compound & system & functional & remark & result \\
\hline
Langmuir–Hinshelwood step SiN(CH₃)₂* + H* → HN(CH₃)₂* + Si* on Si-terminated NiSi₂(111) & - & harmonic transition-state theory on r2SCAN+rVV10//rev-vdW-DF2 & the same calculation in rev-vdW-DF2 missed its lab check on barriers; the saddle is only one stage's, and another may be higher; DFT didn't follow the whole path & log10(k_f/s⁻¹) at 200 °C, per site at unit coverages 2.9; log10(k_f/s⁻¹) at 300 °C, per site at unit coverages 4.8; log10(k_f/s⁻¹) at 400 °C, per site at unit coverages 6.2; lg(k_rev/s⁻¹) at 300 °C, site-normalised, unit coverages 6.5 \\
vacuum-separated HfO₂ (111) slab containing 5 cation layers and constructed from the monoclinic structure (space group P21/c) & O → 2 F substitution, 1 per 49 Å² on each side & r2SCAN+rVV10 & not checked against measurements & layer-averaged cation Bader charge (cation layer 1 from the surface, mean of top and bottom) 2.66 e; layer-averaged cation Bader charge (cation layer 2 from the surface, mean of top and bottom) 2.65 e; layer-averaged cation Bader charge (cation layer 3 from the surface, mean of top and bottom) 2.65 e \\
Si-terminated bare CoSi₂(111) surface (outermost trilayer Si-Co-Si) & surface Co atom (bonded to 7 Si, and to Cl of the adsorbate; 0.5 Å below the adsorbate-free surface's top heavy atom; one of 2 alike) beside reacted Cl2 (split into 2 × Cl (on Co and Si)), 0.91 nm⁻² coverage & RPBE ΔSCF on r2SCAN+rVV10 geometries & its lab check passed, but had no case like this; other products may be lower & ΔE_B(Co 2p3/2) relative to the substrate line -0.32 eV \\
scission of surface-bound CCHC(C)CHCHCC into surface-bound CCHCHC(C)CHC and a carbon adatom on Ru(0001) & - & harmonic transition-state theory on RPBE//rev-vdW-DF2 & - & decadic logarithm of the forward rate coefficient in s⁻¹ at 200 °C 5.4; decadic logarithm of the forward rate coefficient in s⁻¹ at 300 °C 6.7; decadic logarithm of the forward rate coefficient in s⁻¹ at 400 °C 7.7; lg(k_rev/s⁻¹) at 300 °C, site-normalised, unit coverages 1.6 \\